Calculated properties

- In4P3As [R3m, no. 160], (11-20) surface, 10.5 Å slab: BEEF-vdW conduction band minimum below the vacuum level 4.36 eV
- Cu6Mg6Ca [C2/m, no. 12], Mn(Cu) (site 2 of 2), 1 out of 12: r2SCAN cell length a 10.60 angstrom, unit-cell parameter b 9.209 angstrom, c lattice constant 5.196 angstrom, doped-site bond distance d_avg, averaged over the 10 nearest neighbours 2.745 angstrom, ΔV_atom/V_atom 1.663 %
- TlLi3 [Fm-3m, no. 225], O(i)^{0}, supercell of 32 atoms: vdW-DF DOS within ~0.4 eV of EF 0.362 states/eV per atom
- Mg4PtSn [R-3m]: HSE06 E_form -0.41 eV atom⁻¹
- Ga2SSeTe [Cm], (010) surface, 3.9 Å film: HISS valence band maximum below the vacuum level 6.41 eV
- Sr2FeAuO6 [R-3]: PBEsol (remark: not the ground state; doubtful) E_form -1.63 eV atom⁻¹
- Ni3CuAl2 [P4/mmm], (110) surface, 6.1 Å film: HISS DOS within ~0.2 eV of EF 0.240 states/eV per atom
- tetragonal YC2 [I4/mmm], (001) surface, 6.1 Å film: MACE-MPA-0 (machine-learned potential) E_surf 1.46 J/m^2
- MoTaN [P4/nmm, no. 129], (101) surface, 8.6 Å slab: optB88-vdW DOS within ~0.2 eV of EF 0.552 states/eV per atom
- Cd2Zn3HgS3Se3 [Cm]: HSE06 median photon energy of the optical transitions 6.455 eV
- Y2IrGa3 [P63/mmc], (10-10) surface, 9.4 Å film: PBEsol work function Φ 3.14 eV
- MgPb5SSe5 [P2/m], P substituting for Se (next to 6 Pb), 1 in 10: PET-OMAD-S (machine-learned potential) energy of substitution 1.38 eV
- Ni4CaO8 [R-3m, no. 166], P(O) (site 1 of 2), 1 out of 16: r²SCAN+rVV10 calculated occupied-unoccupied gap 0.000 eV
- HfCu4Zn [F-43m], neutral Hf vacancy, 24-atom cell: GAM DOS within ~0.4 eV of EF 0.424 states/eV per atom
- Cu2CaS2 [P-3m1, no. 164], (11-20) surface, 7.7 Å slab: HSE06 conduction band minimum below the vacuum level 2.37 eV
- FePtO2 [R-3m, no. 166], (11-20) surface, 5.6 Å slab: PBEsol (remark: doubtful) E_surf 1.50 J/m^2
- Ag8AuPt2 [C2/m, no. 12]: PET-OMat-S (machine-learned potential) wavenumber of the lowest-lying optical phonon at the Brillouin zone centre (negative if imaginary) 65.05 cm⁻¹
- Sn2Pd9V [P4/mmm, no. 123]: r2SCAN DOS within ~0.4 eV of EF 0.475 states/eV per atom, electron spin polarization in an energy window around EF 35.41 %, highest spin moment of any atom 1.628 Bohr magnetons
- CaRhGa3 [I4mm]: PBEsol+DMFT long-time d-shell moment in the paramagnet (maximum over sites) 0.028 Bohr magnetons, largest instantaneous d-shell magnetic moment 1.114 Bohr magnetons, quasiparticle mass enhancement 1/Z 1.032
- BiCa4Te2I [I4/mmm, no. 139]: PET-MAD-S 1.6 (machine-learned potential) E_form -1.67 eV atom⁻¹
- magnesium orthogermanate [Fd-3m, no. 227], Pb(Ge), 1 out of 8: r²SCAN+rVV10 calculated largest spacing between adjacent energy levels near the Fermi level 2.899 eV, calculated occupied-unoccupied gap 2.899 eV; vs expt.: Mg2GeO4 (spinel, Fd-3m): optical gap = 5.1 eV (film, spectroscopic ellipsometry)
- Sc4C2SbTe [P-6m2, no. 187], (11-20) surface, 6.9 Å slab: HSE06 (remark: doubtful: it includes the strain energy of another functional's geometry) E_surf 1.08 J/m^2
- Rh4SrSi3 [P4/mmm, no. 123], Sr(i)^{0}, supercell of 32 atoms: HSE06 DOS within ~0.4 eV of EF 0.340 states/eV per atom
- IrLaSbO [P4/nmm, no. 129]: PBEsol calculated VBM–CBM gap 0.00 eV
- NiZr2S4 [Cm, no. 8], (010) surface, 7.3 Å slab: LDA valence band maximum below the vacuum level 4.76 eV
- Ba2HgO2Br2 [C2/m]: mBEEF (remark: doubtful) directional harmonic mean hole mass ⟨1/mh*⟩⁻¹ 3.166 m0
- dihafnium nitride [P-3m1, no. 164]: optB86b-vdW (remark: doubtful: it includes the strain energy of another functional's geometry) E_form -1.39 eV atom⁻¹
- Cu3Au-type Ir3Ta, (311) surface, 4.7 Å slab: PBEsol work function Φ 4.93 eV
- Ni8PtCo2 [C2/m, no. 12], (100) surface, 12.3 Å slab: r2SCAN E_surf 2.75 J/m^2
- Al5Ta4 [I4/mmm, no. 139]: HSE12s DOS within ~0.4 eV of EF 0.318 states/eV per atom
- CoLa4Te2 [I4/mmm, no. 139], (100) surface, 4.8 Å slab: PBEsol work function Φ 2.81 eV
- MgCd3SeTe3 [P3m1], (11-20) surface, 4.5 Å film: HSE06 mean NN distance 2.683 angstrom, film thickness measured between the outermost atomic centers 2.901 angstrom, shortest interatomic distance d_min 2.581 angstrom